First-principles data

PBEsol+SOC run on W6Fe7 μ phase (remark: doubtful) finished: DOS within ~0.4 eV of E_F = 1.149 states/eV per atom, largest atomic spin magnetic moment = 0.886 Bohr magnetons, maximum magnitude of the site-projected orbital moment = 0.131 Bohr magnetons
HISS+SOC run on Mg3PdGa (Pmmn) finished: DOS within ~0.4 eV of E_F = 0.298 states/eV per atom
HSE06 run on Rb2TiF5(010) surface (Immm), 12.6 Å slab (remark: doubtful) finished: electron affinity = 2.46 eV
r²SCAN run on CaAu2GaAl(100) surface (I-4m2), 4.1 Å slab finished: DOS within ~0.2 eV of E_F = 0.895 states/eV per atom
HSE06 run on TiNb5Ta2C6 (Amm2) finished: formation energy = -0.72 eV per atom
HISS run on In2PSb (I-42d), (110) surface, 8.8 Å film finished: electron affinity = 3.65 eV
mBEEF run on Ti4MoIr3 (I4/mmm), neutral Ir vacancy (site 1 of 2), 32-atom cell, from the pure elements (remark: doubtful: it includes the strain energy of another functional's geometry) finished: formation enthalpy = 3.96 eV
LDA run on InSbO3(11-20) surface (R3m), 8.9 Å slab finished: calculated band gap = 2.61 eV